DFT results

Calculations on an O atom (bonded to 2 In, 1 Ga and 1 Zn; 2.57 Å from the defect) at interstitial H (charge -1; as H on metal; nearest metals Zn at 1.7 Å, In at 1.8 Å, Zn at 2.9 Å, In at 3.2 Å and Ga at 3.3 Å) in InGaZnO4 (amorphous, low density, 4.75 g/cm³) with r2SCAN (remark: such values missed their lab check; a learned potential made the glass; usually not the lowest form at this charge; the sign means little, as η is near 1) yield a ¹⁷O NMR quadrupolar coupling parameter C_Q of 3.83 MHz and an asymmetry η_Q of the quadrupole coupling tensor of 0.95.